Simulation summary

L10 IrTa / GGA-PBEsol / elastic constant C13: 220.5 GPa / elastic constant C33: 502.1 GPa / elastic constant C44: 150.6 GPa / Poisson's ratio (Hill average): 0.322 / longitudinal speed of sound in a polycrystal: 4.821 km/s / transverse speed of sound in a polycrystal: 2.472 km/s
Zr2AgCu (P4mm) / GGA-PBEsol / elastic constant C13: 106.2 GPa / elastic constant C33: 168.6 GPa / elastic constant C44: 71.89 GPa / Drude plasma energy (mean over directions): 4.753 eV / Drude plasma energy (in the basal plane): 4.867 eV / Drude plasma energy (along c): 4.516 eV
Al4CdAs4S (R3m) / GGA-PBEsol / elastic constant C13: 39.50 GPa / elastic constant C33: 134.3 GPa / elastic constant C44: 29.49 GPa / Poisson's ratio (Hill average): 0.288 / longitudinal speed of sound in a polycrystal: 5.403 km/s / transverse speed of sound in a polycrystal: 2.947 km/s
Zn4BeS5 (R3m) / GGA-PBEsol / elastic constant C13: 48.08 GPa / elastic constant C33: 158.2 GPa / elastic constant C44: 33.22 GPa / Poisson's ratio (Hill average): 0.301 / longitudinal speed of sound in a polycrystal: 5.788 km/s / transverse speed of sound in a polycrystal: 3.089 km/s
MgLiSb (P6_3mc) / GGA-PBEsol / elastic constant C13: 16.63 GPa / elastic constant C33: 42.47 GPa / elastic constant C44: 15.16 GPa / Poisson's ratio (Hill average): 0.285 / longitudinal speed of sound in a polycrystal: 3.950 km/s / transverse speed of sound in a polycrystal: 2.166 km/s
Bi2ZrCa (R-3m) / GGA-PBEsol / elastic constant C13: 44.15 GPa / elastic constant C33: 77.12 GPa / elastic constant C44: 43.40 GPa / Poisson's ratio (Hill average): 0.291 / longitudinal speed of sound in a polycrystal: 3.355 km/s / transverse speed of sound in a polycrystal: 1.821 km/s
Zn2CaSi (R-3m) / GGA-PBEsol / elastic constant C13: 32.64 GPa / elastic constant C33: 62.10 GPa / elastic constant C44: 29.91 GPa / Drude plasma energy (mean over directions): 5.490 eV / Drude plasma energy (in the basal plane): 5.670 eV / Drude plasma energy (along c): 5.111 eV
ScGaAlN3 (I4mm) / GGA-PBEsol / elastic constant C13: 159.5 GPa / elastic constant C33: 377.6 GPa / elastic constant C44: 196.2 GPa / Poisson's ratio (Hill average): 0.216 / longitudinal speed of sound in a polycrystal: 9.107 km/s / transverse speed of sound in a polycrystal: 5.484 km/s
SnZnLi2S4 (I-42m) / DFT-LDA / elastic constant C13: 37.60 GPa / elastic constant C33: 62.12 GPa / elastic constant C44: 22.13 GPa / Poisson's ratio (Hill average): 0.327 / longitudinal speed of sound in a polycrystal: 4.745 km/s / transverse speed of sound in a polycrystal: 2.407 km/s
HgCdMgTe3 (P-4m2) / GGA-PBEsol / elastic constant C13: 34.05 GPa / elastic constant C33: 48.68 GPa / elastic constant C44: 18.14 GPa / Poisson's ratio (Hill average): 0.350 / longitudinal speed of sound in a polycrystal: 3.120 km/s / transverse speed of sound in a polycrystal: 1.497 km/s
PbCaSeO6 (P312) / DFT-LDA / elastic constant C13: 56.83 GPa / elastic constant C33: 118.0 GPa / elastic constant C44: 46.94 GPa / Poisson's ratio (Hill average): 0.292 / longitudinal speed of sound in a polycrystal: 5.374 km/s / transverse speed of sound in a polycrystal: 2.914 km/s
Cd5SSe4 (R3m) / GGA-PBEsol / elastic constant C13: 38.17 GPa / elastic constant C33: 84.96 GPa / elastic constant C44: 13.60 GPa / Poisson's ratio (Hill average): 0.365 / longitudinal speed of sound in a polycrystal: 3.681 km/s / transverse speed of sound in a polycrystal: 1.695 km/s
IrLaH6 (R-3m) / vdW-DF-cx / elastic constant C13: 43.89 GPa / elastic constant C33: 125.5 GPa / elastic constant C44: 47.02 GPa / Poisson's ratio (Hill average): 0.232 / longitudinal speed of sound in a polycrystal: 4.327 km/s / transverse speed of sound in a polycrystal: 2.558 km/s
Ga4P2AsSb (I-42m) / GGA-PBEsol / elastic constant C13: 49.96 GPa / elastic constant C33: 111.7 GPa / elastic constant C44: 54.37 GPa / Poisson's ratio (Hill average): 0.244 / Vickers hardness (empirical estimate): 6.563 GPa / longitudinal speed of sound in a polycrystal: 5.106 km/s
SrBaNa2P2 (P-4m2) / GGA-PBEsol / elastic constant C13: 17.27 GPa / elastic constant C33: 63.23 GPa / elastic constant C44: 10.44 GPa / Poisson's ratio (Hill average): 0.302 / longitudinal speed of sound in a polycrystal: 4.136 km/s / transverse speed of sound in a polycrystal: 2.203 km/s
CuAgAuPd (I-4m2) / GGA-PBEsol / elastic constant C13: 150.8 GPa / elastic constant C33: 191.0 GPa / elastic constant C44: 69.17 GPa / Poisson's ratio (Hill average): 0.383 / longitudinal speed of sound in a polycrystal: 4.085 km/s / transverse speed of sound in a polycrystal: 1.777 km/s